* antipolar Pbca phase of Hf$_{0.5}$Zr$_{0.5}$O$_{2}$ with 6.25% of the cations replaced by Al, another 3.12% by Ti and 1.56% of the O atoms removed for charge compensation, zero external stress, random alloy modelled by one Zr$_{15}$Hf$_{14}$Al$_{2}$TiO$_{63}$ SQS: r2SCAN+rVV10 mean Bader charge of Al 2.60 e, mean Bader charge of Hf 2.73 e, mean Bader charge of Zr 2.69 e, mean Bader charge of Ti 2.31 e, mean Bader charge of O -1.36 e